Relaxed structures from a DFT study of a free-standing (-111) film of 6 cation layers cut from monoclinic (P21/c) ZrO2; bare, doped with 1 Hf for Zr per 44 Å² cell

They can include metastable forms, forms that only their symmetry keeps from distorting, and reference structures, such as a clean host or a free molecule. Many lattices were held, and may come from another functional. Learned potentials proposed many of the starting structures, and made any amorphous part.

A film (1 Hf, 48 O and 23 Zr atoms), relaxed in r2SCAN+rVV10:
72
Lattice="6.7597 0 0 3.2553 6.5656 0 0 0 32.3" pbc="T T F"
O 8.556 4.409 7.004
O 5.57 3.538 7.439
O 0.295 0.18 7.543
O 3.4 2.363 7.897
Zr 3.566 4.492 7.888
Zr 5.414 1.581 8.158
O 7.292 6.552 8.18
Zr 2.082 0.874 8.439
Zr 7.184 4.484 8.431
O 7.376 2.323 8.951
O 5.178 5.446 9.148
O 2.38 4.582 9.501
O 5.156 1.892 10.128
O 2.367 1.152 10.516
O 6.928 4.278 10.736
Zr 7.136 2.084 11.066
O 0.177 0.027 11.186
Zr 5.405 5.654 11.294
Zr 8.882 5.029 11.49
O 4.092 4.113 11.638
Zr 3.87 2.083 11.762
O 7.372 6.447 12.067
O 1.897 2.988 12.273
O 5.821 2.199 12.641
O 5.181 6.121 13.319
O 9.122 5.295 13.698
O 3.64 1.864 13.906
Zr 7.134 6.214 14.22
O 6.928 4.173 14.339
Zr 2.133 3.281 14.492
Zr 5.62 2.614 14.656
O 7.585 1.718 14.794
Zr 3.877 6.24 14.899
O 4.115 4.029 15.236
O 5.391 0.595 15.43
O 5.836 6.338 15.812
O 1.919 3.719 16.486
O 5.868 2.895 16.869
O 3.64 6.028 17.063
Zr 3.878 3.819 17.399
O 3.674 1.774 17.508
Zr 5.638 0.876 17.643
Zr 2.367 0.21 17.807
O 7.585 5.883 17.958
Zr 7.381 3.842 18.078
O 0.859 1.627 18.394
O 5.393 4.762 18.6
O 2.573 3.94 18.978
O 5.44 1.283 19.66
O 2.6 0.503 20.029
O 7.144 3.607 20.232
Zr 7.387 1.407 20.537
O 3.665 5.943 20.672
Zr 5.633 5.024 20.81
Zr 2.35 4.403 21.006
O 4.319 3.459 21.1
Zr 4.124 1.404 21.237
O 7.588 5.777 21.563
O 2.129 2.337 21.793
O 6.1 1.606 22.172
O 5.383 5.445 22.801
O 2.577 4.599 23.148
O 3.873 1.165 23.349
Hf 2.415 2.61 23.84
Zr 7.331 5.564 23.873
Zr 5.848 1.907 24.144
O 7.246 3.492 24.144
O 1.113 1.117 24.381
Zr 4.188 5.556 24.409
O 4.187 3.297 24.748
O 8.948 6.518 24.855
O 5.956 5.634 25.296

A film (1 Hf, 48 O and 23 Zr atoms), relaxed in r2SCAN+rVV10:
72
Lattice="6.7597 0 0 3.2553 6.5656 0 0 0 32.3" pbc="T T F"
O 8.552 4.398 7.015
O 5.566 3.527 7.449
O 0.292 0.169 7.553
O 3.396 2.352 7.906
Zr 3.562 4.482 7.897
Zr 5.41 1.571 8.169
O 7.289 6.541 8.191
Zr 2.078 0.863 8.448
Zr 7.179 4.473 8.442
O 7.373 2.311 8.961
O 5.174 5.435 9.158
O 2.377 4.571 9.511
O 5.153 1.881 10.139
O 2.365 1.141 10.526
O 6.925 4.266 10.747
Zr 7.134 2.073 11.076
O 0.175 0.016 11.197
Zr 5.402 5.643 11.303
Zr 8.881 5.017 11.501
O 4.09 4.101 11.648
Zr 3.868 2.071 11.773
O 7.37 6.435 12.077
O 1.896 2.976 12.284
O 5.819 2.187 12.652
O 5.179 6.108 13.329
O 9.12 5.281 13.709
O 3.638 1.85 13.916
Zr 7.132 6.2 14.23
O 6.927 4.159 14.35
Zr 2.131 3.266 14.503
Zr 5.618 2.6 14.667
O 7.583 1.704 14.805
Zr 3.875 6.226 14.91
O 4.113 4.015 15.246
O 5.389 0.581 15.44
O 5.834 6.322 15.823
O 1.916 3.707 16.496
O 5.866 2.88 16.879
O 3.638 6.012 17.073
Zr 3.876 3.804 17.409
O 3.672 1.758 17.514
Zr 5.636 0.86 17.653
Zr 2.365 0.196 17.817
O 7.584 5.868 17.971
Zr 7.378 3.827 18.088
O 0.857 1.612 18.404
O 5.391 4.746 18.609
O 2.572 3.919 18.988
O 5.434 1.276 19.667
O 2.601 0.485 20.036
O 7.141 3.596 20.242
Zr 7.385 1.392 20.546
O 3.66 5.928 20.668
Zr 5.629 5.01 20.819
Zr 2.347 4.386 21.015
O 4.318 3.448 21.123
Zr 4.119 1.393 21.243
O 7.586 5.763 21.584
O 2.129 2.323 21.79
O 6.097 1.585 22.177
O 5.384 5.465 22.803
O 2.568 4.6 23.156
O 3.872 1.142 23.357
Hf 7.338 5.563 23.845
Zr 2.41 2.607 23.869
Zr 5.839 1.896 24.148
O 7.217 3.506 24.106
O 1.088 1.125 24.421
Zr 4.202 5.555 24.423
O 4.202 3.297 24.755
O 8.93 6.496 24.848
O 5.967 5.646 25.285

A film (1 Hf, 48 O and 23 Zr atoms), relaxed in r2SCAN+rVV10:
72
Lattice="6.7597 0 0 3.2553 6.5656 0 0 0 32.3" pbc="T T F"
O 8.552 4.403 7.008
O 5.566 3.532 7.442
O 0.292 0.174 7.546
O 3.396 2.356 7.898
Zr 3.562 4.486 7.89
Zr 5.41 1.575 8.161
O 7.289 6.546 8.185
Zr 2.079 0.868 8.441
Zr 7.18 4.478 8.435
O 7.373 2.316 8.953
O 5.175 5.439 9.151
O 2.378 4.573 9.504
O 5.153 1.888 10.131
O 2.364 1.147 10.519
O 6.925 4.271 10.739
Zr 7.133 2.078 11.068
O 0.174 0.021 11.188
Zr 5.402 5.648 11.296
Zr 8.88 5.023 11.493
O 4.09 4.107 11.642
Zr 3.867 2.077 11.765
O 7.369 6.441 12.068
O 1.895 2.982 12.276
O 5.819 2.191 12.644
O 5.178 6.118 13.321
O 9.119 5.289 13.701
O 3.638 1.858 13.909
Zr 7.131 6.208 14.221
O 6.926 4.167 14.339
Zr 2.13 3.274 14.495
Zr 5.617 2.609 14.658
O 7.583 1.713 14.8
Zr 3.875 6.234 14.901
O 4.112 4.024 15.237
O 5.389 0.589 15.432
O 5.834 6.328 15.814
O 1.916 3.718 16.488
O 5.865 2.891 16.87
O 3.638 6.021 17.064
Zr 3.876 3.813 17.401
O 3.671 1.768 17.502
Zr 5.636 0.87 17.643
Zr 2.365 0.205 17.808
O 7.584 5.878 17.963
Zr 7.378 3.836 18.08
O 0.857 1.622 18.392
O 5.391 4.756 18.602
O 2.572 3.927 18.982
O 5.435 1.291 19.656
O 2.6 0.497 20.025
O 7.141 3.604 20.233
Zr 7.387 1.403 20.536
O 3.658 5.938 20.657
Zr 5.631 5.023 20.81
Zr 2.348 4.398 21.006
O 4.321 3.461 21.118
Zr 4.121 1.403 21.231
O 7.587 5.773 21.563
O 2.131 2.333 21.783
O 6.102 1.595 22.166
O 5.37 5.494 22.793
O 2.576 4.604 23.161
O 3.89 1.169 23.343
Zr 2.42 2.61 23.857
Zr 7.33 5.569 23.867
Hf 5.844 1.907 24.12
O 7.206 3.5 24.094
O 1.087 1.137 24.403
Zr 4.189 5.57 24.407
O 4.236 3.293 24.732
O 8.941 6.531 24.847
O 5.955 5.651 25.292

A film (1 Hf, 48 O and 23 Zr atoms), relaxed in r2SCAN+rVV10:
72
Lattice="6.7597 0 0 3.2553 6.5656 0 0 0 32.3" pbc="T T F"
O 8.56 4.41 7.012
O 5.574 3.538 7.445
O 0.298 0.18 7.551
O 3.403 2.362 7.9
Zr 3.57 4.491 7.895
Zr 5.417 1.581 8.165
O 7.296 6.552 8.191
Zr 2.085 0.874 8.445
Zr 7.188 4.483 8.438
O 7.38 2.322 8.957
O 5.181 5.445 9.155
O 2.385 4.578 9.508
O 5.158 1.896 10.134
O 2.37 1.153 10.522
O 6.931 4.279 10.743
Zr 7.138 2.084 11.072
O 0.179 0.028 11.189
Zr 5.407 5.655 11.299
Zr 8.884 5.031 11.496
O 4.095 4.115 11.647
Zr 3.873 2.084 11.768
O 7.374 6.449 12.072
O 1.9 2.99 12.279
O 5.824 2.197 12.648
O 5.183 6.127 13.323
O 9.124 5.298 13.703
O 3.643 1.867 13.912
Zr 7.136 6.217 14.225
O 6.93 4.175 14.341
Zr 2.135 3.284 14.496
Zr 5.622 2.617 14.661
O 7.588 1.721 14.802
Zr 3.879 6.243 14.904
O 4.117 4.033 15.24
O 5.393 0.597 15.434
O 5.839 6.338 15.818
O 1.92 3.727 16.489
O 5.871 2.899 16.872
O 3.643 6.033 17.067
Zr 3.88 3.822 17.401
O 3.676 1.778 17.506
Zr 5.641 0.879 17.648
Zr 2.368 0.217 17.811
O 7.587 5.89 17.973
Zr 7.381 3.845 18.082
O 0.862 1.632 18.404
O 5.394 4.767 18.601
O 2.575 3.941 18.979
O 5.45 1.305 19.659
O 2.593 0.516 20.027
O 7.141 3.6 20.234
Hf 7.391 1.421 20.531
O 3.663 5.96 20.66
Zr 5.63 5.035 20.807
Zr 2.352 4.414 21.001
O 4.32 3.471 21.113
Zr 4.125 1.414 21.225
O 7.584 5.785 21.551
O 2.123 2.339 21.771
O 6.115 1.603 22.158
O 5.377 5.479 22.795
O 2.576 4.617 23.143
O 3.887 1.175 23.335
Zr 2.419 2.621 23.849
Zr 7.331 5.579 23.861
Zr 5.851 1.915 24.126
O 7.225 3.511 24.111
O 1.103 1.134 24.395
Zr 4.189 5.569 24.406
O 4.205 3.317 24.744
O 8.947 6.525 24.85
O 5.96 5.654 25.288

A film (1 Hf, 48 O and 23 Zr atoms), relaxed in r2SCAN+rVV10:
72
Lattice="6.7597 0 0 3.2553 6.5656 0 0 0 32.3" pbc="T T F"
O 8.573 4.426 7.006
O 5.586 3.557 7.441
O 0.312 0.201 7.546
O 3.416 2.386 7.907
Zr 3.583 4.514 7.89
O 4.05 0.006 8.174
Zr 5.429 1.603 8.162
Zr 2.098 0.893 8.441
Zr 7.201 4.504 8.432
O 7.392 2.342 8.955
O 5.194 5.465 9.151
O 2.394 4.61 9.502
O 5.172 1.904 10.133
O 2.383 1.168 10.52
O 6.944 4.296 10.739
Zr 7.15 2.101 11.069
O 0.193 0.046 11.198
Zr 5.42 5.671 11.296
Zr 8.898 5.045 11.493
O 4.106 4.129 11.632
Zr 3.885 2.1 11.768
O 7.388 6.463 12.073
O 1.913 3.004 12.277
O 5.835 2.224 12.645
O 5.198 6.123 13.324
O 9.138 5.304 13.704
O 3.656 1.876 13.911
Zr 7.15 6.225 14.222
O 6.945 4.185 14.353
Zr 2.146 3.291 14.502
Zr 5.638 2.624 14.662
O 7.598 1.724 14.786
Zr 3.893 6.247 14.903
O 4.129 4.036 15.247
O 5.409 0.604 15.435
O 5.85 6.355 15.812
O 1.928 3.71 16.496
O 5.895 2.902 16.878
O 3.66 6.029 17.069
Zr 3.894 3.818 17.403
O 3.698 1.773 17.514
Zr 5.656 0.873 17.645
Zr 2.389 0.207 17.807
O 7.602 5.87 17.947
Hf 7.398 3.834 18.084
O 0.88 1.64 18.391
O 5.42 4.755 18.597
O 2.578 3.939 18.975
O 5.458 1.274 19.66
O 2.619 0.496 20.025
O 7.158 3.604 20.218
Zr 7.407 1.404 20.533
O 3.683 5.938 20.662
Zr 5.65 5.019 20.805
Zr 2.367 4.397 21
O 4.337 3.454 21.099
Zr 4.141 1.4 21.233
O 7.602 5.769 21.561
O 2.148 2.335 21.78
O 6.12 1.6 22.168
O 5.393 5.454 22.798
O 2.593 4.602 23.149
O 3.899 1.159 23.345
Zr 2.434 2.609 23.859
Zr 7.345 5.562 23.868
Zr 5.864 1.898 24.14
O 7.242 3.495 24.132
O 1.116 1.114 24.39
Zr 4.204 5.552 24.409
O 4.22 3.3 24.755
O 8.96 6.509 24.859
O 5.973 5.641 25.294
